DFT results

With DFT (r2SCAN), we obtain for a Ga atom (bonded to 4 O at 1.84 to 1.88 Å) in indium gallium oxide (amorphous, 2 In per 1 Ga) (defect-free, quenched sample 7) (remark: such values missed their lab check; a learned potential made the glass) a quadrupole coupling C_Q of ⁷¹Ga of 29.4 MHz and a field-gradient asymmetry η of 0.15. Calculations on the (Si_La–V_La) defect complex in A-La₂O₃ (charge -1, spin 1/2, about C1 symmetry, nucleus: La with 7 O at 2.37 to 3.04 Å, 3.04 Å from the atom with the most spin) with hybrid DFT (HSE06) (remark: this charge is never the stable one) yield a net spin on the atom (in its Voronoi cell) of 0.000 electrons and a net d spin on the atom (in its PAW sphere) of -0.001 electrons. With DFT (PBEsol), we obtain for the band of the umbrella of GeH3 bonded to Ge (2 modes per cell) at the reacting site after the step Ge2H6(g) → GeH3* + GeH3* (at two bonded surface atoms (bare Ge and bare Ge)) on otherwise H-terminated Si(110) (1.3 nm² cell) (remark: not checked against measurements; the product may have lower forms) an infrared intensity (per cell, field normal to the surface) of 110 km/mol. With DFT (PBEsol), we obtain for the band of the antisymmetric C-H stretch of CH3 bonded to N (2 modes per cell) at the reacting site after the step Ge-H* + SiMe3(NMe2) → Ge-NMe2* + SiHMe3 on Ge(100)-(2×1), with one H on each dimer atom (1.3 nm² cell) (remark: not checked against measurements; the product may have lower forms) an infrared intensity (per cell, field normal to the surface) of 8.4 km/mol. Calculations on vanadium incorporated on the Zn sublattice in wurtzite ZnO (in its lowest form at each charge) with DD-r2SCAN (remark: not checked against measurements) yield a lowest principal value of the elastic dipole (positive if it expands the crystal) (charge +3, Fermi level at the valence band top) of 11.3 eV, a middle principal value of the elastic dipole (positive if it expands the crystal) (charge +3, Fermi level at the valence band top) of 15.3 eV and a highest principal value of the elastic dipole (positive if it expands the crystal) (charge +3, Fermi level at the valence band top) of 15.3 eV. Calculations on clean In₀.₅Ga₀.₅As(110) with adsorbed W(CO)₆ (coverage 0.69 per nm², intact) with ωB97M-V//r2SCAN+rVV10 (remark: the same calculation in r2SCAN+rVV10 missed its lab check; the alloy is an ordered stand-in) yield an adsorption energy (negative if bound) of -0.69 eV. With optB86b-vdW, we obtain for a bilayer of GaSe-type GaInS2 (S-Ga-In-S from the bottom) on GaSe in AbbA CbbC stacking (sites lettered from the bottom, anions in capitals, strained to a common lattice) (remark: not checked against measurements) an electrostatic potential step (vacuum above minus below) of -360.0 mV, an interlayer shear mode of rigid layers of 15.5 cm-1 and an interlayer breathing mode of rigid layers of 25.5 cm-1. Calculations on the (N_C–O_C) defect complex in 4H-SiC (on the hexagonal site of C and the quasi-cubic site of C, net spin 1 μB at charge 0 and 0 μB at charge -1, in a metastable form at charge 0) with DD-r2SCAN (remark: one charge is never the lowest (negative U); it has rearranged away from the named sites; such values missed their lab check) yield a relaxation energy (charge 0, from the geometry of charge -1) of 0.65 eV. Calculations on the reaction F* + H* → HF(g) (recombinative desorption) at an adatom and the nearest rest atom (Ge-F and Ge-H) on otherwise clean 2×2 adatom reconstruction of Si(111) (1.54 nm² cell) with HSE06-D3(BJ)//r2SCAN+rVV10 (remark: not checked against measurements) yield a reaction energy (to the separated products) of 1.33 eV, a reaction energy (to the adsorbed products, before desorption) of 1.27 eV and a desorption energy of the gaseous product of 0.06 eV. Calculations on the (N_B–O_N) defect complex in h-BN (at the measured lattice, charge 0, spin 1/2, about Cs symmetry, nucleus: B with 3 N at 1.44 to 1.45 Å, 3.25 Å from the atom with the most spin) with hybrid DFT (HSE06) yield a quadrupole coupling eQVzz/h of ¹¹B of 3.72 MHz, a field-gradient asymmetry η of 0.03, a net spin on the atom (in its Voronoi cell) of 0.001 electrons and a net p spin on the atom (in its PAW sphere) of 0.001 electrons. With r2SCAN ΔSCF on r2SCAN+rVV10 geometries, we obtain for a C atom (in C6H18N3Ti; bonded to 3 H and N; one of 6 alike) of the adsorbed product of the step O-H* + Ti(NMe2)4 → O-Ti(NMe2)3* + HNMe2 on hydroxylated anatase TiO2(001), with 4.7 terminal OH per nm² (coverage 0.78 per nm²) (remark: not checked against measurements; the real surface's full reconstruction is left out; the product may have lower forms) a core-level C 1s binding-energy shift (relative to C bonded to 3 H and N in gaseous Ti(NMe2)4, a mean over 8 such atoms) of -0.19 eV, an initial-state part of the C 1s shift (relative to C bonded to 3 H and N in gaseous Ti(NMe2)4, a mean over 8 such atoms) of 0.76 eV and a final-state (screening) part of the C 1s shift (relative to C bonded to 3 H and N in gaseous Ti(NMe2)4, a mean over 8 such atoms) of -0.95 eV. With r2SCAN on PBEsol geometries, we obtain for randomly distributed substitutional Ge on Mo sites in Mo (Im3̄m) (12.0 per 100 lattice sites) a density of states at the Fermi level of 0.55 states/(eV atom). With hybrid DFT (HSE06), we obtain for the (Zn_Al–V_Al) defect complex in 2H-AlN (charge 0, spin 1, about Cs symmetry, nucleus: Al with 4 N at 1.87 to 1.88 Å, 3.82 Å from the atom with the most spin, mean of 2 alike) (remark: the ground state is unsure; may be spin-contaminated) a quadrupole coupling eQVzz/h of ²⁷Al of 3.27 MHz, a field-gradient asymmetry η of 0.74, a net spin on the atom (in its Voronoi cell) of 0.001 electrons, a net s spin on the atom (in its PAW sphere) of -0.003 electrons, a net p spin on the atom (in its PAW sphere) of -0.005 electrons and a net d spin on the atom (in its PAW sphere) of 0.005 electrons. With RPBE//r2SCAN+rVV10, we obtain for the β-Si₃N₄(0001) surface with initial F and NH coverages of 6.0 and 6.0 nm⁻², respectively, after uptake of 4.0 HF per nm² (1.50 nm² cell) (remark: a rebuilt layer, which a real surface needn't reach) a shift of the vacuum level from the unmodified surface (against the potential deep in the slab) of -0.29 eV. Calculations on H_i defect in amorphous In-W oxide, cation ratio In:W = 14:1 (156-atom sample no. 3) with r2SCAN + transition-state theory (remark: a learned potential made the glass; not checked against measurements) yield a ratio of the proton's diffusivity to the deuteron's (at 100 °C) of 2.6, a ratio of the proton's diffusivity to the deuteron's (at 200 °C) of 2.0, a ratio of the proton's diffusivity to the deuteron's (at 300 °C) of 1.7 and a ratio of the proton's diffusivity to the deuteron's (at 400 °C) of 1.6. Calculations on an O atom (bonded to 2 Ga and 1 Zn; 2.66 Å from the defect) at an O vacancy holding two H (charge +2; as one H on metal and a hydroxyl; the missing O was bonded to 4 Zn; nearest metals Zn at 1.8 Å, Zn at 2.1 Å, Zn at 2.7 Å, Zn at 2.9 Å and Ga at 3.5 Å) in amorphous phase of In-Ga-Zn-O with 1:3:6 cation stoichiometry with LAK on r2SCAN geometries (remark: such values missed their lab check; a learned potential made the glass) yield a quadrupole coupling C_Q of ¹⁷O of 5.35 MHz.